Computed values

- FePdSrGe2 (F222): vdW-DF2 mean atomic volume 21.6 Å³ per atom
- YLuB2 (P-1): r²SCAN enthalpy of formation -0.47 eV per atom
- γ′-Co4N: r²SCAN enthalpy of formation 0.07 eV per atom
- La4Se3O4 (Amm2), -1.6% biaxial strain in the (010) plane: PBEsol strain energy per atom 5.059 meV atom⁻¹, average in-plane normal stress (+ tensile, − compressive) -2.548 GPa
- PdNi2Ge4 (R-3m): HSE06 (remark: without LO-TO splitting) top zone-centre optical mode 272 cm^-1
- PbGe8Si3 (P3m1): HSEsol computed band gap 0.00 eV
- Li2InGaO4 (I-4), at 6 GPa: LDA mean atomic volume 10.9 Å³ per atom
- Al2Mg6La (P4/mmm): revTPSS (remark: doubtful) average DOS within approximately ±0.2 eV of the Fermi level 0.389 states/eV per atom
- IrSc2Mg (P4/mmm): HSE06 (remark: doubtful) ⟨vF⟩ 6.210 10⁵ m/s
- In3Sc2LaN6 (P3m1): PET-OMat-S (machine-learned potential) bulk modulus K 152 GPa
- AlBN2 (P-4m2), +0.75% equibiaxial strain in (110): PBEsol mean atomic volume 8.1 Å³ per atom
- ZnAgYLa (F-43m): PBEsol average DOS within approximately ±0.2 eV of the Fermi level 1.067 states/eV per atom, ⟨vF⟩ 3.015 10⁵ m/s, GH 23.51 GPa, modulus of elasticity (Hill average) 62.62 GPa, C11 81.53 GPa, C12 52.39 GPa